DFT results

| compound | symmetry | theory | result |
|---|---|---|---|
| SrFeB | P4/nmm | r²SCAN+rVV10 | mean Bader atomic volume of strontium 27.6 Å3; mean Bader atomic volume of iron 12.4 Å3; mean Bader atomic volume of boron 15.4 Å3 |
| Mg₂NiIr₃Ge₄ | P4̄m2 | r2SCAN | width of the energy range where the principal components of Re ε differ in sign 0.00 eV; mean imaginary part of the interband dielectric function from 800 to 2500 nm 45 |
| Au₇GaGe₂ | Cmmm | r2SCAN | partial DOS of Au 5d states at E_F per eV and Au atom 0.10; partial DOS of Ga 4s states at E_F per eV and Ga atom 0.16; partial DOS of Ga 4p states at E_F per eV and Ga atom 0.40; partial DOS of Ge 4s states at E_F per eV and Ge atom 0.070; partial DOS of Ge 4p states at E_F per eV and Ge atom 0.48 |
| La2Pd4AlGe3 | P-4m2 | r2SCAN | C_abs/V of a small sphere in water (400–700 nm) 25 μm²/μm³; C_abs/V of a small sphere in water (700–1350 nm) 7.0 μm²/μm³ |
| YSc₅Au₆ | Immm | r2SCAN | mean Bader atomic volume of yttrium 15.0 Å3; mean Bader atomic volume of scandium 11.1 Å3; mean Bader atomic volume of gold 28.2 Å3 |
| V₅Mo₄Cr | P4/mmm | r2SCAN | modulus of elasticity in shear 65.1 GPa; elastic modulus (E) 176 GPa; lateral contraction ratio ν 0.35; volumetric mass density 8.18 g/cc; bulk modulus (K) 202 GPa; universal elastic anisotropy index 1.4 |
| Rb2AgU3Se8 | Cm | r²SCAN+rVV10 | occupied U 5f band center relative to the Fermi level -1.00 eV; n(Se 4p) per atom summed over filled states 4.5; occupied Se 4p band center relative to the Fermi level -2.45 eV |
| Co₃VSe₄ | R3m | HSE06 | theoretical VBM–CBM gap 1.73 eV |